the gas-phase reaction SnH2Br2 → SnH2Br + Br; PBE0-D3(BJ); Sn-Br bond length to the leaving ligand in the reactant 2.466 Å; total Wiberg-Mayer bond order to the dissociating ligand 0.89; relaxed force constant of the breaking bond 194 N/m; Bader charge of the leaving ligand in the reactant -0.51 e; De (frozen fragment geometries) 344 kJ/mol
gas-phase reaction SnCl3Br → SnCl3 + Br; PBE0-D3(BJ); Sn-Br bond length to the leaving ligand in the reactant 2.433 Å; total Wiberg-Mayer bond order to the dissociating ligand 0.91; relaxed force constant of the breaking bond 213 N/m; Bader charge of the leaving ligand in the reactant -0.43 e; De (frozen fragment geometries) 309 kJ/mol